Simulation summary

[transition-state theory on optB88-vdW//r2SCAN+rVV10 (no better than guessing on published processes)] clean cobalt (0001) versus OH-terminated amorphous HfO2 (6.7 OH/nm²), initial uptake of MoO2Cl2 after the inhibitor acetylacetone (enol) (100 Pa; a layer with a one-molecule gap in each cell wherever it stays), under 10 Pa of precursor (remark: r2SCAN+rVV10 missed its lab check on sticking probabilities; first steps on ideal surfaces, not a film's selectivity; one patch of a glass that a learned potential made; this approach missed its lab check on selectivity; uptake on Co(0001) may be too high; uptake on HfO2 is rough): log10 of the relative uptake rate on Co(0001) versus HfO2 at 250 °C = 0.0